Al2 Fe5 Ga1 (space group No. 139), V_Fe[0] defect (next to 8 Fe), 32-atom cell by BEEF-vdW -> N(E) within ~0.4 eV of EF 0.888 states/eV per atom, spin polarization ratio near the Fermi energy -35.01 %, total spin moment per cell 26.19 Bohr magnetons, highest spin moment of any atom 2.380 Bohr magnetons
O4 Sn1 Sr2 (space group No. 138), Ir_Sr defect, 1 in 8 by DFT (r2SCAN) -> calculated gap between the highest occupied and lowest unoccupied levels 0.658 eV
Rh3Ga (space group Pmmn) by DFT (LDA) (remark: doubtful: it includes the strain energy of another functional's geometry) -> enthalpy of formation -0.28 eV per atom
Ba2 S3 Y1 (space group No. 164), (11-20)-oriented surface, 12.5 Å film by DFT (LDA) (remark: doubtful: it includes the strain energy of another functional's geometry) -> specific surface energy 0.94 J/m^2
In2SeS4 (space group I4/m) by PET-OMat-S (machine-learned potential) -> cell volume per atom 26.2 Å3/atom
MgIn2SnO6 (space group R3), neutral Sn vacancy, 40-atom cell by PBEsol+SOC -> total spin moment per cell 3.999 Bohr magnetons, highest spin moment of any atom 0.508 Bohr magnetons, maximum on-site orbital magnetic moment (absolute value) 0.002 Bohr magnetons
Cd2 Hg1 S2 Te1 (space group No. 119), (100)-oriented surface, 8.6 Å film by r2SCAN+D4 -> specific surface energy 0.36 J/m^2
Mo3 S3 Te5 W1 (space group No. 6), V_S[0] defect (site 2 of 3), 24-atom cell, from the pure elements by SCAN+rVV10 (remark: doubtful: it includes the strain energy of another functional's geometry) -> energy of formation 3.52 eV
Ce2 O2 S1 (space group No. 164), (11-20)-oriented surface, 5.9 Å film by hybrid DFT (HSE06) -> highest spin moment of any atom 0.909 Bohr magnetons
C2 Mo1 U1 (space group No. 62), (010)-oriented surface, 7.9 Å film by r2SCAN+D3(BJ)-ATM -> specific surface energy 3.27 J/m^2
Al1 In4 N3 P2 (space group No. 160), (11-20)-oriented surface, 3.7 Å film by DFT (PBEsol) -> CBM depth below vacuum 3.77 eV
Ca3 Ge3 Pt2 (space group No. 11), C_i[0] defect, 32-atom cell, from the pure elements by DFT (PBEsol) -> energy of formation 2.53 eV